Ag3Au3Sn2 (R3m), on the lattice of Ag3Cu3Sn2 by DFT-PBEsol -> DOS within ~0.2 eV of E$_{F}$ 0.227 states/eV per atom